compound, space group, case, theory, result
SnSiO4, "Cmmm, no. 65", "+0.8% (001) epitaxial strain, {001} in tetragonal indexing", HSE06@PBE, calculated widest band gap in the vicinity of the Fermi level 3.901 eV; calculated highest occupied to lowest unoccupied eigenvalue gap 3.901 eV
NiPtFe2 (110), "Pmmm, no. 47", 6.4 Å thick film, DFT (PBEsol), mean nearest-neighbour (NN) spacing 2.490 Å; slab thickness between the outermost nuclei 4.301 Å; closest atom–atom distance 2.451 Å